First-principles data

NaCl (Fm-3m), in tension along [110], other stresses relaxed by r2SCAN → distance between the Na-Cl neighbours that the load stretches most (at 12.5% tensile strain) 2.933 Å, distance between the Na-Cl neighbours that the load stretches most (at 15% tensile strain) 2.967 Å, distance between the Na-Cl neighbours that the load stretches most (at 17.5% tensile strain) 3.002 Å, distance between the Na-Cl neighbours that the load stretches most (at 18.1% tensile strain) 3.011 Å, distance between the Na-Cl neighbours that the load stretches most (at 18.8% tensile strain) 3.020 Å, distance between the Na-Cl neighbours that the load stretches most (at 20% tensile strain) 3.040 Å